compound; space group; case; method; theoretical gap between filled and empty levels [eV]
Zn6SSe4Te; P3m1, trigonal; neutral Se vacancy defect (site 3 of 4), 36-atom cell; PBE+D3(BJ); 0.668